First-principles data

## ZrHfO4 (#7), Rh incorporated on the Hf sublattice (Rh(Hf)), polar orthorhombic phase, Hf and Zr in alternate (001) planes, charge -2, spin 1/2, about C1 symmetry, nucleus: Rh with 5 O at 2.08 to 2.26 Å, part of the defect and with the most spin
HSE06 hybrid DFT results
remark: transition-metal guests' couplings missed their lab check; the orbital term is left out, and may be large
smallest-magnitude principal value of the ¹⁰³Rh hyperfine tensor: 18.5 MHz
rhodium-103 principal hyperfine constant of middle magnitude: 40.6 MHz
largest-magnitude principal value of the ¹⁰³Rh hyperfine tensor: -41.0 MHz
core-polarization part of the isotropic ¹⁰³Rh hyperfine coupling: 15.1 MHz